We ran G0W0 from r2SCAN on ZrI2 (zirconium(II) iodide) in P6_3/mmc and found that its G0W0 onset of fast impact ionisation for electrons is 2.6 eV, its computed G₀W₀ bandgap Eg entering the impact ionisation rates is 0.94 eV, its onset of fast hole impact ionization (II) in one-shot GW is 4.6 eV and its hot-electron lifetime 15 eV above the conduction band edge (G0W0) is 0.49 fs. In the lab, ZrI2 (α (β-MoTe2 type), P21/m) shows a band gap of 0.1 eV (approximate, electrical).
We ran G0W0 from r2SCAN on Ba3Sn2O5S2 in I2_13 and found that its G0W0 onset of fast impact ionisation for electrons is 9.7 eV, its computed G₀W₀ bandgap Eg entering the impact ionisation rates is 2.54 eV, its onset of fast hole impact ionization (II) in one-shot GW is 7.2 eV and its hot-electron lifetime 15 eV above the conduction band edge (G0W0) is 0.96 fs.
We ran G0W0 from r2SCAN on CdZnInOF5 in P2_1/c and found that its G0W0 onset of fast impact ionisation for electrons is 13.9 eV, its computed G₀W₀ bandgap Eg entering the impact ionisation rates is 4.28 eV, its onset of fast hole impact ionization (II) in one-shot GW is 12.2 eV and its hot-electron lifetime 15 eV above the conduction band edge (G0W0) is 6.11 fs.